Computed values

1. amorphous InGaZnO4 (a-InGaZnO4), O atom (bonded to 1 In, 2 Ga and 1 Zn at 1.85 to 2.40 Å), defect-free, quenched sample 1: r²SCAN (remark: such values missed their lab check; a learned potential made the glass) ¹⁷O quadrupolar coupling constant C_Q 3.98 MHz, electric field gradient asymmetry parameter 0.70